First-principles data

We ran an independent-particle absorption spectrum (r²SCAN+U, shifted to HSE06's gap) on Cr2CuO4 (space group I41/amd, tetragonal) (gap: HSE06, wavelength: 589, thickness: 30) and found that its calculated optical absorption edge minus bandgap is 0.16 eV, its n at 589 nm is 2.79 and its optical anisotropy Δn (589 nm) is 0.253.
We ran DFT-r2SCAN on BaCa6Mg6 (space group Immm, orthorhombic) and found that its total magnetic moment per atom is 0.00 μB per atom.
We ran DFT-HSE06 on O4PSm (space group P6222, hexagonal) (remark: 4f levels left out) and found that its calculated bandgap is 7.16 eV.
We ran DFT-r2SCAN on In3MgSr4 (space group R-3m, rhombohedral) and found that its root mean square Fermi velocity is 6.46 10⁵ m/s, its ħω_p,a is 3.91 eV, its plasma frequency ωp along b is 3.91 eV and its intraband plasma frequency for c-axis polarisation is 3.96 eV.
When Y3AlS6 (space group Cmc21) is calculated with DFT-r2SCAN, the κL along the highest-κ direction at room temperature (r2SCAN, BTE) is 3.92 W/m-K.
When In2SnTe (space group I-42d, tetragonal) (gap: own, wavelength: 365, period: 100, width: 30, height: 150) is calculated with Meep, on r²SCAN+rVV10, the extinction ratio of the wire-grid polariser at a wavelength of 365 nm is 36.1 dB and the optical transmission through the wire-grid polarizer (WGP) at 365 nm is 63 %.
When AlGaTe3 (space group Cc, monoclinic) is calculated with r²SCAN+rVV10, the total magnetic moment per atom is 0.00 μB per atom.
We ran Boltzmann equation in r²SCAN on columbite MgNb2O6 and found that its Wigner coherence term as a fraction of the total lattice thermal conductivity at room temperature (r2SCAN, Boltzmann transport) is 10.00 %, its anisotropy factor κ_lat(max)/κ_lat(min) at room temperature from the BTE with the r2SCAN meta-GGA is 1.65, its minimum over directions of the lattice thermal conductivity κl at room temperature from r2SCAN Boltzmann transport is 4.95 W/m-K, its mean relative spectral width of the phonon modes at room temperature from Boltzmann transport theory at the r²SCAN level is 1.70 % and its average lattice thermal conductivity at room temperature from the Boltzmann transport equation with r2SCAN is 6.12 W/m-K.
When AuHf (space group P4/nmm, tetragonal) is calculated with Meep, on r²SCAN, the extinction ratio of the wire-grid polariser at a wavelength of 365 nm is 31.4 dB and the optical transmission through the wire-grid polarizer (WGP) at 365 nm is 67 %.
When YAlGeO5 (space group Pbam) is calculated with DFT-HSE06, the calculated smallest valence-to-conduction band separation at the same k-point is 5.95 eV.
We ran Boltzmann equation in PBEsol on HgTe3Zn2 (space group Cc, monoclinic) (temperature: 300, grain: 20) and found that its isotropic average of κph at room temperature from the Peierls-Boltzmann equation at the PBEsol level is 2.24 W/m-K, its phonon thermal conductivity κph in the direction where it is lowest, from the Boltzmann equation with the PBEsol functional at room temperature is 1.98 W/m-K, its lattice thermal conductivity anisotropy κ_max/κ_min at room temperature (PBEsol, BTE) is 1.22, its mean relative phonon linewidth at room temperature (BTE, PBEsol) is 2.08 %, its ratio of off-diagonal to total phonon thermal conductivity at room temperature in a PBEsol BTE calculation is 4.24 % and its mean phonon thermal conductivity κph at room temperature and 20 nm grain size from the Boltzmann transport equation with PBEsol force constants is 0.699 W/m-K.
When a Ba2O6TeZn(311) slab (space group Fm-3m, cubic) is calculated with DFT-r2SCAN, the surface energy per unit area is 1.18 J m⁻².